Simulation summary

We ran B2GP-PLYP-D3(BJ)//ωB97X-D3(BJ) on the gas-phase reaction e + RhH₃ → RhH₂ + H⁺ + 2e (remark: not checked against measurements) and found that its thermochemical threshold at 0 K is 16.45 eV.
When an In atom (bonded to 5 O; 3.64 Å from the defect) at an O vacancy holding one H (charge +1; as H on metal; the missing O was bonded to 4 Zn; nearest metals Zn at 1.9 Å, Zn at 2.0 Å, Zn at 2.0 Å, Zn at 2.8 Å and Zn at 3.1 Å) in a-InZnO (In:Zn = 1:5) is calculated with LAK on r2SCAN geometries (remark: such values missed their lab check, which had only other elements; a learned potential made the glass), the QCC C_Q for In-115 is -185 MHz.
When an O atom (bonded to 3 In and 1 Zn; 3.45 Å from the defect) at interstitial H (charge -1; as H on metal; nearest metals In at 1.8 Å, Zn at 1.9 Å, In at 2.3 Å, Ga at 2.5 Å and Zn at 3.4 Å) in amorphous InGaZnO_x (In/Ga/Zn molar ratio 5/1/3) is calculated with DFT (r2SCAN) (remark: such values missed their lab check; a learned potential made the glass; usually not the lowest form at this charge; the sign means little, as η is near 1), the ¹⁷O NMR quadrupolar coupling parameter C_Q is -1.78 MHz and the quadrupolar asymmetry parameter ηQ is 1.
When a C atom (in C3H9Si; bonded to 3 H and Si; one of 3 alike) of reacted SiMe3F (split into C3H9Si (on Si) and F (on Si)) on Si(100)-p(2×2) (clean, buckled dimers) (adsorbate coverage of 0.85 per nm²) is calculated with r2SCAN on r2SCAN+rVV10 geometries (remark: other products may be lower), the C Bader charge (ground state) is -0.65 e, the Q_Bader of C (final state, incl. core-hole charge) is -1.40 e, the ΔN_Bader of the adsorbate (core-hole state minus ground state, overestimates charge transfer) is 0.60 and the range of initial-state C 1s core-level shifts among like atoms (max − min) is 0.13 eV.
We ran r2SCAN + Landauer transport on the (11-27)[1-100] symmetrical tilt boundary in hexagonal close-packed ruthenium (remark: this method missed its lab check; may not be converged) and found that its specific resistance (resistance × area) is 0.739 fΩ m², its mean electron reflection probability is 56.5 % and its areal Landauer conductance is 0.7647 ×10¹⁵ S/m².
We ran rev-vdW-DF2 on the elementary step W(CH₃)₂* + * → W(CH₃)* + CH₃* on W(110) (remark: this method missed its lab check) and found that its activation energy (Ea) relative to the adsorbed reactant state is 0.70 eV.
We ran a mean-field microkinetic model on optB88-vdW//rev-vdW-DF2 (worse than guessing on published processes) on NbSi₂ growth on the Si-terminated NbSi₂(10-12) surface by thermal ALD with sequential pulses of Nb(N(CH₃)₂)5 and then SiH₂I₂ (doses: 10 Pa for 2 s then 100 Pa for 10 s, with 5 s purges) (remark: this model missed its lab check; growth from the precursor alone may be false; the model has no sink for the precursor's carbon, so any that stays limits growth; some by-products' volatility is assumed; saturation is unsure, as dense layers rebuild the surface; no growth of NbSi2, with solid Si3N4 favoured; that may be false, as this functional puts deposition too far uphill; not yet steady) and found that its net areal density of Nb atoms added per cycle at 100 °C is 0.00 atoms/nm², its net areal density of Si atoms added per cycle at 100 °C is 0.0066 atoms/nm², its net areal density of Nb atoms added per cycle at 200 °C is 0.00 atoms/nm² and its net areal density of Si atoms added per cycle at 200 °C is 0.0067 atoms/nm².
We ran rev-vdW-DF2 on an ordered monolayer of the alkyne C14H26 (R-C≡CH → RCC* + ½ H2, R = dodecyl) on adsorbate-free Mo(110) surface (coverage 3.58 molecules nm⁻², 1 per surface cell) (remark: this kind of calculation missed its lab check; such changes were mostly too negative) and found that its ΔWF upon coating is -0.85 eV.
When an O atom (bonded to 2 Ga and 1 Zn; 2.56 Å from the defect) at an O vacancy holding one H (charge -1; as H on metal; the missing O was bonded to 1 Ga and 2 Zn; nearest metals Zn at 1.3 Å, Zn at 1.6 Å, Ga at 1.7 Å, In at 3.1 Å and Zn at 3.5 Å) in low-density amorphous InGaZnO₄ (5.24 g/cm³) is calculated with LAK on r2SCAN geometries (remark: such values missed their lab check; a learned potential made the glass; metals trap two of the electrons, and in HSE06 such forms are almost never as stable as charge +1), the ¹⁷O NMR quadrupolar coupling parameter C_Q is 5.04 MHz.
We ran DFT (r2SCAN) on the Si_DB–S complex (Si back-bonded to Ge, O and Si) close to the interface of the HfO₂/SiO₂ bilayer with Si₀.₇₅Ge₀.₂₅(001) fully strained to Si (Si₀.₇₅Ge₀.₂₅ side, 0.6 Å from interface 1, i.e. the upper (001) face of Si₀.₇₅Ge₀.₂₅ meeting SiO₂) (remark: one site in one model; the site was built around H, so may be tight; a lower structure may be missing; the passivant also bonds to other atoms; the defect moves or rebonds away from this site; not checked against measurements) and found that its E_bind of S (isolated-atom reference, positive = stable against loss of the atom), same charge +1 with and without the atom is 3.77 eV.
We ran HSE06 on r2SCAN+rVV10 geometries on wurtzite-type Ga₀.₇₅Sc₀.₂₅N with indium substituted on 4.17% of the cation sites (fully relaxed, one Ga₃₄Sc₁₂In₂N₄₈ SQS, uniform switching through the layered hexagonal (P6_3/mmc) structure) and found that its calculated bandgap energy (at the transition state) is 2.70 eV.
We ran LC-ωPBE + transition-state theory with a kT/h prefactor on a near-interface dangling-bond defect on a Si atom bonded to three C atoms, in SiO₂ on the polar (0001)/(000-1) surfaces of 4H-SiC (0.8 Å into the 4H-SiC from interface 1, the Si face, (0001), of 4H-SiC against SiO2, total charge 0, reaction: Si• + HF → Si-F + H) (remark: one path at one site in one model; the released atom ends up bonded, not free; more than one step, with one saddle converged; not checked against measurements) and found that its log10 kf (kf in s⁻¹, ZPE-corrected) at 125 °C is -2.3, its log10 kf (kf in s⁻¹, ZPE-corrected) at 400 °C is 4.1, its log10(k_rev/s⁻¹) with zero-point energy correction at 125 °C is -27.4 and its log10(k_rev/s⁻¹) with zero-point energy correction at 400 °C is -10.7.
When F-atom loss on electron ionization of gaseous RuF₂Cl₂ (products: RuFCl₂⁺ + F + 2 e⁻) is calculated with B2GP-PLYP-D3(BJ)//ωB97X-D3(BJ) (remark: not checked against measurements; a ground state's spin is unsure), the thermochemical threshold at 0 K is 12.82 eV.
We ran r2SCAN-D4/SMD//B3LYP-D4 on [In(OH)₃(NH₂)]⁻ + HF → [InF(OH)₃]⁻ + NH₃ (in water) (undissociated species, c = 1 mol/L, pure H2O as implicit solvent only) (remark: checked against only a few measurements; the continuum hydrates HF too weakly; continuum solvation is poor at so high a charge) and found that its Gibbs free energy of reaction at 25 °C is -100.1 kJ mol⁻¹.
When the aqueous-phase reaction of F⁻ with SiH₂(OH)-SiH₂OH (Si cluster model) that breaks the Si-Si bond (explicit solvation by 3 further H2O, 1 mol dm⁻³ etchant, by an associative mechanism) is calculated with B3LYP-D4/C-PCM (remark: this method missed its lab check), the ΔG at 25 °C from the lower to the upper of the two points defining the ωB97M-V barrier is 82.5 kJ mol⁻¹.
We ran HSE06 on r2SCAN geometries on Si (Fd-3m) with Te on 0.781% of the Si sites (3.9×10²⁰ cm⁻³) (periodic array of neutral dopants, at the undoped r2SCAN lattice, no spin-orbit coupling) (remark: not checked against measurements) and found that its ΔE_VBM (doped minus undoped, host cores aligned) is -0.040 eV, its spectral weight retained by the valence band edge is 99 %, its Te contribution to the valence band maximum is 1.1 %, its doping-induced conduction band edge shift (aligned at the host cores) is -0.141 eV, its CBM spectral weight is 80 % and its fraction of the conduction band edge state on tellurium is 8.3 %.